DFT results

| Formula | Symmetry | Method | Cu–N nearest-neighbor distance [Å] | Nb–N nearest-neighbor distance [Å] |
|---|---|---|---|---|
| CuNbN₂ | R3̄m, #166 | DFT-r2SCAN | 1.84 | 2.10 |